zirconium carbide (Fm-3m, #225), neutral v_C defect, referenced to elemental C; RPBE on rescaled r2SCAN geometries (remark: not checked against measurements); energy of formation 0.87 eV
the gas-phase ion-pair formation e⁻ + Rh(MeCp)2 → Rh(MeCp)⁺ + MeCp⁻ + e⁻; ωB97M-V//ωB97X-D3(BJ) (remark: not checked against measurements); minimum energy thermochemically required for the reaction at 0 K 8.42 eV
the reaction C2H6* → 2 CH3* on Si-terminated PtSi(011) (axes b < a < c); RPBE//rev-vdW-DF2; transition-state level on the energy profile, with the gas-phase reactant as zero 2.01 eV
hydroxylated MgO(111) with 13.1 bridging OH per nm², reaction O-H* + MoO2Cl2 → O-MoO2Cl* + HCl (first ligand exchange), slab model with a 0.91 nm² lateral cell; transition-state theory on r2SCAN+rVV10 (remark: this method missed its lab check on barriers); log10 of the rate constant in s⁻¹ from the adsorbed state at 100 °C 9.9; log10 of the rate constant in s⁻¹ from the adsorbed state at 200 °C 10.5; log10 of the rate constant in s⁻¹ from the adsorbed state at 300 °C 10.8; log10 of the rate constant in s⁻¹ from the adsorbed state at 400 °C 11.1